Within PBE, Zr2LaKO6 in #225 (remark: doubtful) is found to have a formation energy of -3.1 eV/atom. A nanosheet of Ta3Se2S4 was studied in PET-OMat-S (machine-learned potential), where its formation energy equals -1.0 eV/atom. Within PET-OMat-S (machine-learned potential), ZnPbTe2 in #160 is found to have a formation energy of -0.3 eV/atom. Na3BiSe4 in I-43m was studied in PET-OMAD-S (machine-learned potential), where its formation energy equals -0.6 eV/atom. Within PBEsol, PtAu2Ag in #216 is found to have a formation energy of 0.1 eV/atom. Within PET-OMat-S (machine-learned potential), WTiC in #156 is found to have a formation energy of -0.5 eV/atom. GeGaSbTe4 in #119 was studied in PET-OMat-S (machine-learned potential), where its formation energy equals 0.0 eV/atom. Al3PAs2 in #44 was studied in PBEsol (remark: doubtful: it includes the strain energy of another functional's geometry), where its formation energy equals -0.5 eV/atom. Hf2PtGa in Pmmm was studied in MACE-MPA-0 (machine-learned potential), where its formation energy equals -0.7 eV/atom. Within PBEsol, KTlAl2Cl8 in Cmmm is found to have a formation energy of -1.5 eV/atom. Within rev-vdW-DF2, TaTiS4 in #187 (remark: doubtful: it includes the strain energy of another functional's geometry) is found to have a formation energy of -1.3 eV/atom. Within SevenNet-l3i5+D3(BJ) (machine-learned potential), AgLiN2O4 in #8 is found to have a formation energy of -0.6 eV/atom. ordered In0.5Al0.5BN2 in #156 was studied in PET-OMAD-S (machine-learned potential), where its formation energy equals -0.5 eV/atom. MgCu2N2 in P-3m1 was studied in PET-OMAD-S (machine-learned potential), where its formation energy equals 0.1 eV/atom. Within MACE-MPA-0+D3(BJ) (machine-learned potential), ScSb3Se4Te2 in #160 is found to have a formation energy of -0.6 eV/atom. Within PBE+U, YMn3Fe4O12 in Immm is found to have a formation energy of -2.1 eV/atom. Pb2TiMnO6 in P4/mmm was studied in revPBE (remark: doubtful: it includes the strain energy of another functional's geometry), where its formation energy equals -1.6 eV/atom. β-InSe in P63/mmc was studied in PET-OMat-S (machine-learned potential) (remark: doubtful: it includes the strain energy of another functional's geometry), where its formation energy equals -0.5 eV/atom. Experimentally, InSe (phase not stated) has a formation enthalpy of -28.2 kcal/mol (298 K, combustion calorimetry). SnNiTe2 in R-3m was studied in PBE (remark: doubtful: it includes the strain energy of another functional's geometry), where its formation energy equals -0.1 eV/atom. CrTiNbN3 in P3m1 was studied in rSCAN (remark: doubtful: it includes the strain energy of another functional's geometry), where its formation energy equals -1.2 eV/atom. Within LDA, InBN2 in #187 is found to have a formation energy of 0.8 eV/atom. Within PET-MAD-S 1.6 (machine-learned potential), In2NP in #156 is found to have a formation energy of -0.1 eV/atom. Within r²SCAN, LiAsSe2 in Cc (remark: doubtful: it includes the strain energy of another functional's geometry) is found to have a formation energy of -0.6 eV/atom. ZnGe2SiO5 in #156 was studied in rVV10, where its formation energy equals -1.4 eV/atom.